Simulation summary

the reaction HfI4(g) + SiCl4(g) + 4 H2(g) → HfSi(s) + 4 HCl(g) + 4 HI(g) / rev-vdW-DF2 (remark: this method missed its lab check, putting depositions too far uphill) / reaction energy from total electronic energies: 6.29 eV / Gibbs reaction energy at 200 °C, all gases at 1 bar each: 4.72 eV / Gibbs reaction energy at 300 °C, all gases at 1 bar each: 4.42 eV / Gibbs reaction energy at 400 °C, all gases at 1 bar each: 4.12 eV
reaction 2 WOCl4(g) → W(s) + WO2Cl2(g) + 3 Cl2(g) / RPBE//rev-vdW-DF2 (remark: this method missed its lab check, putting depositions too far uphill) / reaction energy from total electronic energies: 6.88 eV / Gibbs reaction energy at 200 °C, all gases at 1 bar each: 5.51 eV / Gibbs reaction energy at 300 °C, all gases at 1 bar each: 5.24 eV / Gibbs reaction energy at 400 °C, all gases at 1 bar each: 4.98 eV
reaction Ni(iPr-amd)2(g) + 2 SiH4(g) → NiSi2(s) + 2 CH3CH(CH3)NCHCH3(g) + 2 CH3CHCH2(g) + H2(g) + 2 NH3(g), iPr-amd: N,N'-diisopropylacetamidinate / rev-vdW-DF2 (remark: this method missed its lab check, putting depositions too far uphill) / reaction energy from total electronic energies: -1.72 eV / Gibbs reaction energy at 200 °C, all gases at 1 bar each: -4.85 eV / Gibbs reaction energy at 300 °C, all gases at 1 bar each: -5.52 eV / Gibbs reaction energy at 400 °C, all gases at 1 bar each: -6.18 eV
reaction Cu(hfac)2(g) + 3 Al(C2H5)3(g) → CuAl(s) + 2 Al(C2H5)2(hfac)(g) + 5 C2H4(g) + 5/2 H2(g), hfac: hexafluoroacetylacetonate / RPBE//rev-vdW-DF2 (remark: this method missed its lab check, putting depositions too far uphill) / reaction energy from total electronic energies: -0.86 eV / Gibbs reaction energy at 200 °C, all gases at 1 bar each: -4.69 eV / Gibbs reaction energy at 300 °C, all gases at 1 bar each: -5.35 eV / Gibbs reaction energy at 400 °C, all gases at 1 bar each: -6.01 eV
reaction Ni(CH2CHCH2)Cp(g) + 7/2 AlH3(N(CH3)3)(g) → NiAl3(s) + 1/2 AlCp(g) + 1/2 CpH(g) + 7/2 N(CH3)3(g) + C2H4(g) + 7/2 H2(g) + CH4(g) / rev-vdW-DF2 (remark: this method missed its lab check, putting depositions too far uphill) / reaction energy from total electronic energies: -2.69 eV / Gibbs reaction energy at 200 °C, all gases at 1 bar each: -5.94 eV / Gibbs reaction energy at 300 °C, all gases at 1 bar each: -6.62 eV / Gibbs reaction energy at 400 °C, all gases at 1 bar each: -7.29 eV
reaction Rh(hfac)(CO)2(g) + AlH3(N(CH3)3)(g) → Rh(s) + AlH2(hfac)(g) + N(CH3)3(g) + 2 CO(g) + 1/2 H2(g), hfac: hexafluoroacetylacetonate / r2SCAN+rVV10//rev-vdW-DF2 (remark: this method missed its lab check, putting depositions too far uphill) / reaction energy from total electronic energies: 0.34 eV / Gibbs reaction energy at 200 °C, all gases at 1 bar each: -1.51 eV / Gibbs reaction energy at 300 °C, all gases at 1 bar each: -1.86 eV / Gibbs reaction energy at 400 °C, all gases at 1 bar each: -2.21 eV
reaction RhF6(g) + 2 Al(CH3)2Cl(g) + 3 H2(g) → RhAl(s) + Al(CH3)Cl2(g) + 3 CH3(g) + 6 HF(g) / r2SCAN+rVV10//rev-vdW-DF2 (remark: this method missed its lab check, putting depositions too far uphill) / reaction energy from total electronic energies: -4.57 eV / Gibbs reaction energy at 200 °C, all gases at 1 bar each: -7.19 eV / Gibbs reaction energy at 300 °C, all gases at 1 bar each: -7.76 eV / Gibbs reaction energy at 400 °C, all gases at 1 bar each: -8.32 eV
reaction 5/2 AlH3(N(CH3)3)(g) + 1/4 [CuCl]4(g) → CuAl2(s) + 1/2 AlHCl2(g) + 5/2 N(CH3)3(g) + 7/2 H2(g) / rev-vdW-DF2 (remark: this method missed its lab check, putting depositions too far uphill) / reaction energy from total electronic energies: -1.42 eV / Gibbs reaction energy at 200 °C, all gases at 1 bar each: -3.69 eV / Gibbs reaction energy at 300 °C, all gases at 1 bar each: -4.13 eV / Gibbs reaction energy at 400 °C, all gases at 1 bar each: -4.58 eV
reaction TiCpCl3(g) + 17/3 SiH2Cl2(g) → TiSi2(s) + 5/3 CH3CCH(g) + 11/3 SiCl2(g) + 4/3 H2(g) + 7 HCl(g) / rev-vdW-DF2 (remark: this method missed its lab check, putting depositions too far uphill) / reaction energy from total electronic energies: 13.12 eV / Gibbs reaction energy at 200 °C, all gases at 1 bar each: 7.99 eV / Gibbs reaction energy at 300 °C, all gases at 1 bar each: 7.00 eV / Gibbs reaction energy at 400 °C, all gases at 1 bar each: 6.01 eV
reaction Ir(hfac)(CO)2(g) + 8 O3(g) + 5/2 H2(g) → Ir(s) + 5 CO2(g) + 2 CO(g) + 8 O2(g) + 6 HF(g), hfac: hexafluoroacetylacetonate / rev-vdW-DF2 (remark: this method missed its lab check, putting depositions too far uphill) / reaction energy from total electronic energies: -28.65 eV / Gibbs reaction energy at 200 °C, all gases at 1 bar each: -35.27 eV / Gibbs reaction energy at 300 °C, all gases at 1 bar each: -36.69 eV / Gibbs reaction energy at 400 °C, all gases at 1 bar each: -38.09 eV
reaction Pt(acac)2(g) + 19/2 O2(g) → Pt(s) + 6 CO2(g) + 4 CO(g) + 7 H2O(g), acac: acetylacetonate / RPBE//rev-vdW-DF2 (remark: this method missed its lab check, putting depositions too far uphill) / reaction energy from total electronic energies: -35.63 eV / Gibbs reaction energy at 200 °C, all gases at 1 bar each: -40.34 eV / Gibbs reaction energy at 300 °C, all gases at 1 bar each: -41.29 eV / Gibbs reaction energy at 400 °C, all gases at 1 bar each: -42.23 eV
reaction MoO2Cl2(g) + 9 SiH2I2(g) → MoSi2(s) + 2 SiI3OH(g) + 4 SiHI3(g) + SiCl2(g) + 6 H2(g) / optB88-vdW//rev-vdW-DF2 (remark: this method missed its lab check, putting depositions too far uphill) / reaction energy from total electronic energies: -2.56 eV / Gibbs reaction energy at 200 °C, all gases at 1 bar each: -3.72 eV / Gibbs reaction energy at 300 °C, all gases at 1 bar each: -3.95 eV / Gibbs reaction energy at 400 °C, all gases at 1 bar each: -4.21 eV
the reaction 5 Mo(CO)6(g) + 6 SiH2I2(g) → Mo5Si3(s) + 3 SiI4(g) + 30 CO(g) + 6 H2(g) / RPBE//rev-vdW-DF2 (remark: this method missed its lab check, putting depositions too far uphill) / reaction energy from total electronic energies: 20.04 eV / Gibbs reaction energy at 200 °C, all gases at 1 bar each: 0.21 eV / Gibbs reaction energy at 300 °C, all gases at 1 bar each: -3.54 eV / Gibbs reaction energy at 400 °C, all gases at 1 bar each: -7.25 eV
the reaction Sc(MeCp)3(g) + SiH4(g) → ScSi(s) + 3 cyclo[C(CH2)CHCHCHCH](g) + 7/2 H2(g) / optB88-vdW//rev-vdW-DF2 (remark: this method missed its lab check, putting depositions too far uphill) / reaction energy from total electronic energies: 5.49 eV / Gibbs reaction energy at 200 °C, all gases at 1 bar each: 2.03 eV / Gibbs reaction energy at 300 °C, all gases at 1 bar each: 1.43 eV / Gibbs reaction energy at 400 °C, all gases at 1 bar each: 0.82 eV
the reaction TaH3Cp2(g) + 2 SiH4(g) → TaSi2(s) + 2 CpH(g) + 9/2 H2(g) / r2SCAN+rVV10//rev-vdW-DF2 (remark: this method missed its lab check, putting depositions too far uphill) / reaction energy from total electronic energies: -0.42 eV / Gibbs reaction energy at 200 °C, all gases at 1 bar each: -2.56 eV / Gibbs reaction energy at 300 °C, all gases at 1 bar each: -2.99 eV / Gibbs reaction energy at 400 °C, all gases at 1 bar each: -3.42 eV
conversion of gaseous NiCl2 + SiH4 into solid Ni and gaseous SiCl2 + 2 H2 / optB88-vdW//rev-vdW-DF2 (remark: this method missed its lab check, putting depositions too far uphill) / reaction energy from total electronic energies: -1.52 eV / Gibbs reaction energy at 200 °C, all gases at 1 bar each: -2.06 eV / Gibbs reaction energy at 300 °C, all gases at 1 bar each: -2.15 eV / Gibbs reaction energy at 400 °C, all gases at 1 bar each: -2.25 eV
reaction MoO2(acac)2(g) + 1/3 H2O(g) → Mo(s) + 19/3 CO(g) + 11/3 CH4(g), acac: acetylacetonate / RPBE//rev-vdW-DF2 (remark: this method missed its lab check, putting depositions too far uphill) / reaction energy from total electronic energies: 4.95 eV / Gibbs reaction energy at 200 °C, all gases at 1 bar each: -2.00 eV / Gibbs reaction energy at 300 °C, all gases at 1 bar each: -3.30 eV / Gibbs reaction energy at 400 °C, all gases at 1 bar each: -4.59 eV
reaction Ni(iPr-dad)2(g) + 1/2 Si2Cl6(g) + 3/2 H2(g) → NiSi(s) + 2 CH3C(CH2)NH2(g) + 2 CH2CNH(g) + 3 C2H4(g) + 3 HCl(g), iPr-dad: 1,4-diisopropyl-1,4-diazabutadiene / r2SCAN+rVV10//rev-vdW-DF2 (remark: this method missed its lab check, putting depositions too far uphill) / reaction energy from total electronic energies: 8.12 eV / Gibbs reaction energy at 200 °C, all gases at 1 bar each: 1.64 eV / Gibbs reaction energy at 300 °C, all gases at 1 bar each: 0.40 eV / Gibbs reaction energy at 400 °C, all gases at 1 bar each: -0.81 eV
reaction Ti(N(CH3)2)3Cp(g) + 4 Al(CH3)3(g) + 9/2 H2(g) → Al3Ti(s) + AlCp(g) + 3 HCN(g) + 15 CH4(g) / RPBE//rev-vdW-DF2 (remark: this method missed its lab check, putting depositions too far uphill) / reaction energy from total electronic energies: -4.98 eV / Gibbs reaction energy at 200 °C, all gases at 1 bar each: -9.94 eV / Gibbs reaction energy at 300 °C, all gases at 1 bar each: -11.01 eV / Gibbs reaction energy at 400 °C, all gases at 1 bar each: -12.04 eV
net deposition reaction 5TiCl4(g) + 13SiH3CH3(g) = Ti5Si3(s) + 10SiCl2(g) + 13H2(g) + 13CH4(g) / rev-vdW-DF2 (remark: this method missed its lab check, putting depositions too far uphill) / reaction energy from total electronic energies: 12.02 eV / Gibbs reaction energy at 200 °C, all gases at 1 bar each: 1.48 eV / Gibbs reaction energy at 300 °C, all gases at 1 bar each: -0.64 eV / Gibbs reaction energy at 400 °C, all gases at 1 bar each: -2.77 eV
reaction Ni(CH2CHCH2)2(g) + 3 Al(CH3)3(g) + 5/2 H2(g) → NiAl(s) + 2 Al(CH2CHCH2)(CH3)2(g) + 5 CH4(g) / optB88-vdW//rev-vdW-DF2 (remark: this method missed its lab check, putting depositions too far uphill) / reaction energy from total electronic energies: -5.26 eV / Gibbs reaction energy at 200 °C, all gases at 1 bar each: -4.63 eV / Gibbs reaction energy at 300 °C, all gases at 1 bar each: -4.60 eV / Gibbs reaction energy at 400 °C, all gases at 1 bar each: -4.55 eV
the reaction Zr(CH3O)(MeCp)2(CH3)(g) + 5/2 [AlI3]2(g) + 9/2 H2(g) → ZrAl3(s) + Al(MeCp)(g) + Al(CH3)I2(g) + cyclo[C(CH2)CHCHCHCH](g) + CO(g) + 13 HI(g) / RPBE//rev-vdW-DF2 (remark: this method missed its lab check, putting depositions too far uphill) / reaction energy from total electronic energies: 17.32 eV / Gibbs reaction energy at 200 °C, all gases at 1 bar each: 9.81 eV / Gibbs reaction energy at 300 °C, all gases at 1 bar each: 8.46 eV / Gibbs reaction energy at 400 °C, all gases at 1 bar each: 7.14 eV
reaction Zr(CH3O)(MeCp)2(CH3)(g) + 4 SiH3Cl(g) → ZrSi2(s) + MeCpH(g) + cyclo[C(CH2)CHCHCHCH](g) + 2 SiCl2(g) + 1/2 C2H4(g) + HCHO(g) + 7 H2(g), MeCpH: 1-methylcyclopentadiene / RPBE//rev-vdW-DF2 (remark: this method missed its lab check, putting depositions too far uphill) / reaction energy from total electronic energies: 6.26 eV / Gibbs reaction energy at 200 °C, all gases at 1 bar each: 0.98 eV / Gibbs reaction energy at 300 °C, all gases at 1 bar each: 0.02 eV / Gibbs reaction energy at 400 °C, all gases at 1 bar each: -0.93 eV
the reaction Ru(dmbd)(CO)3(g) + 2 CH3CH2OH(g) → Ru(s) + 2 CH3CHO(g) + 2 CH3CCH(g) + 3 HCHO(g), dmbd: 2,3-dimethylbutadiene / r2SCAN+rVV10//rev-vdW-DF2 (remark: this method missed its lab check, putting depositions too far uphill) / reaction energy from total electronic energies: 7.86 eV / Gibbs reaction energy at 200 °C, all gases at 1 bar each: 4.17 eV / Gibbs reaction energy at 300 °C, all gases at 1 bar each: 3.52 eV / Gibbs reaction energy at 400 °C, all gases at 1 bar each: 2.87 eV
net reaction CoH(PF3)4 (gas) + 2 SiH3N(CH3)2 (gas) ⟶ CoSi2 (solid) + 4 PF3 (gas) + 2 CH3NCH2 (gas) + 9/2 H2 (gas) / r2SCAN+rVV10//rev-vdW-DF2 (remark: this method missed its lab check, putting depositions too far uphill) / reaction energy from total electronic energies: 4.49 eV / Gibbs reaction energy at 200 °C, all gases at 1 bar each: -1.14 eV / Gibbs reaction energy at 300 °C, all gases at 1 bar each: -2.16 eV / Gibbs reaction energy at 400 °C, all gases at 1 bar each: -3.17 eV
reaction 1/2 [Al(CH3)2Cl]2(g) + 1/4 [CuCl]4(g) → Cu(s) + Al(CH3)Cl2(g) + CH3(g) / rev-vdW-DF2 (remark: this method missed its lab check, putting depositions too far uphill) / reaction energy from total electronic energies: 1.29 eV / Gibbs reaction energy at 200 °C, all gases at 1 bar each: 0.30 eV / Gibbs reaction energy at 300 °C, all gases at 1 bar each: 0.11 eV / Gibbs reaction energy at 400 °C, all gases at 1 bar each: -0.07 eV
the reaction 2 Ni(iPr-dad)2(g) + 3 AlI3(g) → Ni2Al3(s) + 8 CH3CCH(g) + 8 HCN(g) + 15/2 H2(g) + 9 HI(g), iPr-dad: 1,4-diisopropyl-1,4-diazabutadiene / rev-vdW-DF2 (remark: this method missed its lab check, putting depositions too far uphill) / reaction energy from total electronic energies: 37.88 eV / Gibbs reaction energy at 200 °C, all gases at 1 bar each: 13.44 eV / Gibbs reaction energy at 300 °C, all gases at 1 bar each: 9.21 eV / Gibbs reaction energy at 400 °C, all gases at 1 bar each: 4.97 eV
reaction 1/3 Al(CH3)3(g) + CoCl2(g) → Co(s) + 1/3 AlCl3(g) + CH3Cl(g) / optB88-vdW//rev-vdW-DF2 (remark: this method missed its lab check, putting depositions too far uphill) / reaction energy from total electronic energies: -2.16 eV / Gibbs reaction energy at 200 °C, all gases at 1 bar each: -1.85 eV / Gibbs reaction energy at 300 °C, all gases at 1 bar each: -1.80 eV / Gibbs reaction energy at 400 °C, all gases at 1 bar each: -1.74 eV
reaction HfBr4(g) + 2 Si2H6(g) → HfSi2(s) + 2 SiBr2(g) + 6 H2(g) / RPBE//rev-vdW-DF2 (remark: this method missed its lab check, putting depositions too far uphill) / reaction energy from total electronic energies: 3.42 eV / Gibbs reaction energy at 200 °C, all gases at 1 bar each: 0.46 eV / Gibbs reaction energy at 300 °C, all gases at 1 bar each: -0.10 eV / Gibbs reaction energy at 400 °C, all gases at 1 bar each: -0.65 eV